Computed values

Q: What does r2SCAN meta-GGA give for Co diffusion along the Σ3 (112)[1-10] symmetric tilt grain boundary in fcc Cu (remark: this method missed its lab check)?
A: The excess energy of Co on a substitutional site over the most favorable Co configuration there is 0.00 eV.